Computed values

When the (0001) facet of ordered MoSe<sub>1.5</sub>S<sub>0.5</sub> [P-6m2, hexagonal] (Se-terminated, with Mo, Se and S beneath, from the bulk band edges) is calculated with HSE06 hybrid DFT, the ionization energy is 5.45 eV.

We ran r2SCAN meta-GGA on the (101) surface of RbK2PdF5 [P4/mbm] (ending in F (out of RbPdF) over F, K, K and F, from the bulk band edges) and found that its ionization energy is 6.48 eV.

When the (01-12) surface of MgNiO3 [R-3] (ending in O over O and Mg, from the bulk band edges) is calculated with r2SCAN+U, the ionization energy is 6.85 eV.

We ran HSE06 hybrid DFT on the (0 0 1) facet of Na<sub>3</sub>AlH<sub>6</sub> [P2<sub>1</sub>/c, monoclinic] (H-terminated, with H and NaAl beneath, from the bulk band edges) and found that its ionization energy is 5.30 eV.

When the (110) surface of Ba2Hf3O8 [C2/m] (ending in O over O and Ba, from the bulk band edges) is calculated with HSE06 hybrid DFT, the ionization energy is 6.20 eV.

When the (1 0 2) facet of C<sub>12</sub>H<sub>10</sub>O<sub>2</sub>PbS<sub>2</sub> [P2<sub>1</sub>/c, monoclinic] (H-terminated, with 2 H beneath, from the bulk band edges) is calculated with HSE06 hybrid DFT, the ionization energy is 5.33 eV.

When the (001) surface of NaAuS4O14 [P21/c] (ending in O over O, S, O, O and O, from the bulk band edges) is calculated with HSE06 hybrid DFT, the ionization energy is 10.24 eV.

When the (10-14) surface of MgSn(BO3)2 [R-3] (ending in 2 O over MgSnB2O2, from the bulk band edges) is calculated with r2SCAN meta-GGA, the ionization energy is 8.19 eV.

When the (2 1 0) facet of BaCu<sub>2</sub>S<sub>2</sub> [Pnma, orthorhombic] (Cu-terminated, with Cu and Ba beneath, from the bulk band edges) is calculated with HSE06 hybrid DFT, the ionization energy is 4.26 eV.

We ran HSE06 hybrid DFT on the (01-12) surface of delafossite CuScO2 [R-3m] (ending in O over CuSc, from the bulk band edges) and found that its ionization energy is 5.50 eV.

When the (11-20) facet of ordered Cd<sub>0.8</sub>Zn<sub>0.2</sub>S [R3m, rhombohedral] (Cd<sub>4</sub>ZnS<sub>5</sub>-terminated, with Cd<sub>4</sub>ZnS<sub>5</sub> beneath, from the bulk band edges) is calculated with r2SCAN meta-GGA, the ionization energy is 6.14 eV.

We ran HSE06 hybrid DFT on the (2 0 -1) facet of ordered SiSe<sub>0.5</sub>S<sub>1.5</sub> [Cm, monoclinic] (S-terminated, with Se beneath, from the bulk band edges) and found that its ionization energy is 6.60 eV.